- cubic barium metastannate, V<sub>Ba</sub><sup>×</sup>, supercell size: 40 atoms, reference: pure elements: PBE+D3(BJ) (remark: doubtful: it includes the strain energy of another functional's geometry) formation energy 9.69 eV
- Cr<sub>2</sub>MoSi<sub>6</sub> [C222, no. 21], Cr<sub>Mo</sub><sup>×</sup>, supercell size: 36 atoms, reference: pure elements: PET-OMat-S (machine-learned potential) formation energy 0.22 eV